Calculated properties

We ran r2SCAN on CuSn<sub>4</sub>Ti<sub>2</sub> [P4/mbm, no. 127] and found that its net spin moment is 0.00 Bohr magnetons per atom.
When YBiB15C11N15H26Te3 [P1] is calculated with r2SCAN with spin-orbit coupling, the Rashba character of the spin texture around the conduction band minimum in r²SCAN is 100 %, the uniaxial spin fraction at the CB edge (r2SCAN) is 53 %, the overall single-axis fraction of the CBM spin texture (r2SCAN) is 53 % and the valley splitting energy at the top of the valence band with the r2SCAN meta-GGA is 0.000 meV.
When CdCs<sub>4</sub>Ga<sub>12</sub>P<sub>4</sub>Sb<sub>6</sub> [I-43m, no. 217] is calculated with r2SCAN, the ρ is 5.60 g/cm³, the E<sub>hull</sub> (compound itself excluded from the hull) is 22 meV atom⁻¹ and the cohesive energy (E<sub>coh</sub>) is 2.87 eV/atom.
We ran r2SCAN on CsRuSeTa<sub>2</sub>Te<sub>2</sub> [P2<sub>1</sub>/m, no. 11] and found that its transport spin polarisation P<sub>t</sub> (negative for minority spin) is 0.00 %, its smallest principal value of the plasma frequency tensor is 0.21 eV, its highest plasma energy ħω_p calculated with r2SCAN is 2.55 eV, its bulk resistivity times mean free path, ρ<sub>0λ</sub> is 81.8 10⁻¹⁶ Ω m², its ρλ along the best axis is 29.0 10⁻¹⁶ Ω m² and its Fermi velocity (RMS average) is 3.27 10⁵ m/s.
We ran r2SCAN+rVV10 on As<sub>2</sub>Bi<sub>17</sub> [R3, no. 146] and found that its ρ is 9.45 g/cm³, its E<sub>hull</sub> (compound itself excluded from the hull) is 22 meV atom⁻¹, its cohesive energy (E<sub>coh</sub>) is 2.59 eV/atom and its electronic DOS g(E<sub>F</sub>) is 0.07 per eV per atom.
When C<sub>2</sub>SeTi<sub>3</sub> [P6<sub>3</sub>/mmc, no. 194] is calculated with r2SCAN with the coupling to phonons, the γ (r2SCAN) is 3.04 mJ/(mol K²).
When the Cu<sub>2</sub>GaP<sub>3</sub>S<sub>3</sub>Si<sub>2</sub>Zn (0001) surface [P3<sub>1</sub>, no. 144] is calculated with r2SCAN+rVV10, the E<sub>surf</sub> is 0.93 J/m^2.
We ran HSE06+D3 on zinc-blende CSn [F-43m, no. 216] and found that its E<sub>form</sub> is 0.72 eV/atom.